Simulation summary

crystal	symmetry	system	theory	remark	γ_surf [J m-2]
O4 Ti1 V1 (010) surface	#11	11.0 Å film	HISS	doubtful: it includes the strain energy of another functional's geometry	0.56
Ge1 Ni3 Se4 (100) surface	#121	13.4 Å film	SG4	doubtful: it includes the strain energy of another functional's geometry	0.53